Calculated properties

ZrSSe on SnS2 with the S plane at the interface (S-Zr-Se upward), midway between AbC AcB and AbC BaC stacking, atomic planes listed from the bottom, A/B/C for anions, layers strained to share one in-plane unit cell; optB86b-vdW (remark: not checked against measurements; sensitive to the choice of valence shells); relative energy ΔE (reference: AbC AcB stacking) 7.00 meV per unit cell; interlayer distance between facing atomic planes 3.077 Å
an antiparallel bilayer of CdI2-type ZnBr2 on ZrSe2 in AbC BaC stacking, sites lettered from the bottom, anions in capitals, strained to a common lattice; optB86b-vdW (remark: not checked against measurements; sensitive to the choice of valence shells); relative energy ΔE (reference: AbC AcB stacking) 10.88 meV per unit cell; interlayer distance between facing atomic planes 3.211 Å